Calculated properties

Q: What does rev-vdW-DF2 give for a vacancy at a Ge site in free-standing monolayer puckered GeSe (remark: a carrier spreads over the cell; one charge is never the lowest in HSE06 (negative U); an unsure charge correction; such values missed their lab check)?
A: The transition level above valence band (-1/-2) is 0.93 eV, the transition level below conduction band (-1/-2) is 0.26 eV and the transition level relative to the vacuum level (-1/-2) is -3.78 eV.

Task: estimate the ωB97M-V//ωB97X-D3(BJ) result for the process ZnFCl(g) + e⁻ → ZnF(g) + Cl⁺(g) + 2e⁻ (remark: not checked against measurements).
Answer: thermochemical threshold energy at 0 K 17.38 eV

Task: estimate the r2SCAN+rVV10 result for tetragonal (P42/nmc) ZrO2 with Fe on 12.5% of the cation sites and compensating vacancies on 3.12% of the O sites (stress-free, one quasi-random Zr28Fe4O62 cell) (remark: the tetragonal cell is distorted, and is tetragonal only on average).
Answer: mean Born effective charge of Fe 3.56 e, mean Born effective charge of Zr 5.41 e and mean Born effective charge of O -2.67 e

Task: estimate the RPBE on rescaled PBEsol geometries result for a freestanding 1.13 nm (111) film of cubic platinum (Fm-3m) (5 atomic layers) (remark: this method missed its lab check on elements' work functions).
Answer: work function 5.52 eV

Q: What does HSE06 (relaxed in HSE06) give for interstitial hydrogen in amorphous indium gallium zinc oxide (In:Ga:Zn = 1:1:2) (remark: a learned potential made the glass; not checked against measurements; the RPA puts such levels lower in energy)?
A: The standard deviation over samples of the transition level (+1/-1, between each charge's most stable site, counting only the hydride at -1) is 0.12 eV.

Task: estimate the RPBE//rev-vdW-DF2 result for CHNH adsorbed on Al-terminated γ-TiAl(110) (remark: the same calculation in rev-vdW-DF2 missed its lab check).
Answer: formation energy (against CH4(g), NH3(g) and H2(g)) 1.87 eV

Task: estimate the RPBE//rev-vdW-DF2 result for the reaction O2* → 2 O* on Ru(0001) precovered with 2.0 tmm per nm² (1.02 nm² cell, tmm: trimethylenemethane) (remark: no saddle, as the path falls straight to the products; the top lies below the separated reactants or products).
Answer: energy of the proposed path's top above the separately adsorbed products 3.31 eV

Q: What does rev-vdW-DF2 give for an ordered monolayer of the sulfonic acid C8H18O3S (R-SO3H → RSO3* + H*, R = octyl, H* on a surface anion) on pristine m-HfO2(001) (2.53 molecules per nm², 2 per cell) (remark: includes a rearrangement of the surface)?
A: The number of gauche bonds in the tails is 0 per cell, the mean number of bonds to the surface is 2 per molecule and the mean bond length from the molecule's O to the surface's Hf is 2.20 Å.

Q: What does HSE06 + Boltzmann transport with a constant mean free path give for monoclinic BiRe2O6 (C2/c) (r2SCAN structure, axes b < c < a) (remark: not checked against measurements)?
A: The transverse orbital magnetoresistance Δρ/ρ (averaged over three axes, with field times mean free path at 100 T nm) is 1.5 %, the transverse orbital magnetoresistance Δρ/ρ (averaged over three axes, with field times mean free path at 1000 T nm) is 46 %, the longitudinal orbital magnetoresistance Δρ/ρ (averaged over three axes, with field times mean free path at 100 T nm) is 0.70 % and the longitudinal orbital magnetoresistance Δρ/ρ (averaged over three axes, with field times mean free path at 1000 T nm) is 15 %.

Q: What does r2SCAN+rVV10 give for a Pca2_1 ZrO2 (011) slab in vacuum (16 cation layers) (polar axis c, bare, faces named by its polarization as cut) (remark: this method missed its lab check; the film left that phase as it relaxed, and what it became depends on the search)?
A: The change from the bulk in the spacing between cation layers 13 and 14 (counted from the polarization's positive face) is -26.9 %, the change from the bulk in the spacing between cation layers 14 and 15 (counted from the polarization's positive face) is 39.0 % and the change from the bulk in the spacing between cation layers 15 and 16 (counted from the polarization's positive face) is -36.5 %.

Task: estimate the r2SCAN with semicore states result for an O atom (bonded to 3 Ga at 1.85 to 1.89 Å) in amorphous InGaZnO4 of low density (5.24 g/cm³) (defect-free, quenched sample 8) (remark: such values missed their lab check; a learned potential made the glass).
Answer: quadrupole coupling C_Q of ¹⁷O 5.77 MHz

Task: estimate the B2GP-PLYP-D3(BJ)//ωB97X-D3(BJ) result for gaseous RhOBr⁻ (quartet, anion of: bromooxorhodium) (remark: the doublet is spin-contaminated, so the true gap may differ much).
Answer: electronic energy of the doublet relative to the quartet 0.32 eV

Task: estimate the r2SCAN-D4//ωB97X-D3(BJ) result for gaseous Ca(allyl)2 (name: bis(allyl)calcium) (remark: not checked against measurements).
Answer: vertical ionization energy 6.83 eV, adiabatic ionization energy 6.63 eV, adiabatic electron affinity 0.36 eV and anion vertical detachment energy 0.63 eV

Q: What does ωB97M-V//ωB97X-D3(BJ) give for loss of neutral NH3 from NbF5(NH3)⁻ to form NbF5⁻ in the gas phase (remark: not checked against measurements)?
A: The dissociation energy at 0 K is 0.64 eV.

Q: What does LAK ΔSCF on r2SCAN geometries give for a Hf atom (bonded to 5 O at 1.98 to 2.40 Å; 2.5 Å into the monoclinic HfO2(010) from the electrode's outer plane) in a stack of monoclinic HfO2(010) between Mo(110) electrodes (remark: atoms' shifts narrowly missed their lab check; one small model of the interface; a final state screened by an electron from the metal, up to 1 eV under the poorly screened one; the oxide's binding energies are probably too high)?
A: The difference of the Hf 4f binding energy from that of gaseous HfF4 (the solid's counted from the Fermi level, and the gas's from the vacuum level) is -8.91 eV.

Q: What does PBEsol ΔSCF on r2SCAN geometries give for a Hf atom (bonded to 5 O at 1.99 to 2.19 Å and 1 F at 2.02 Å; bonded to the added F; 3.6 Å into the monoclinic HfO2(010) from the electrode's outer plane) at interstitial F (2.6 Å into the monoclinic HfO2(010) from the electrode's outer plane) in a stack of (010)-oriented monoclinic HfO2 between two (001)-oriented TiN electrodes with O added at an areal density of 3.7 nm⁻² (remark: atoms' shifts narrowly missed their lab check; one small model of the interface; includes a wider rearrangement of the stack; the frozen core made Hf's shifts 21% too large in test molecules)?
A: The core-level Hf 4f binding-energy shift (relative to the same atom without the defect) is -0.14 eV, the initial-state part of the Hf 4f shift (relative to the same atom without the defect) is -0.35 eV and the final-state (screening) part of the Hf 4f shift (relative to the same atom without the defect) is 0.21 eV.